DFT results

compound & system & method & remark & E(parent bulk) − E(monoclinic P21/c bulk) [meV per cation] \\
\hline
freestanding (111)-oriented ZrO₂ thin film 8 cation layers thick, cut from the ferroelectric orthorhombic Pca2_1 phase & polar axis along c, 4 H₂O adsorbed on each surface per 46 Å² cell & PBEsol on r²SCAN+rVV10 geometries & not checked against measurements & 52.3 \\
free-standing (100) slab of tetragonal (P42/nmc) Hf₀.₅Zr₀.₅O₂ with 8 cation layers & planes indexed in a 3.6 × 3.6 × 5.2 Å lattice, alternating hafnium and zirconium planes, 2 F replacing oxygen at each of 1 site(s) per 37 Å² per face & HSE06 on r²SCAN+rVV10 geometries & not checked against measurements & 124.3 \\